Sc<sub>4</sub>SeS<sub>2</sub> [Cmcm, #63] by DFT-r2SCAN -> net magnetization 0.00 μB/atom
RbTmBr<sub>4</sub> [C2/c, #15] by r2SCAN+rVV10 (remark: 4f moments left out) -> net magnetization 0.00 μB/atom
Ho<sub>2</sub>WO<sub>6</sub> [P2/c, #13] by DFT-r2SCAN (remark: 4f moments left out) -> net magnetization 0.00 μB/atom
Ag<sub>4</sub>Cu<sub>8</sub>AuP<sub>3</sub>S<sub>16</sub> [P1, #1] by DFT-r2SCAN -> net magnetization 0.00 μB/atom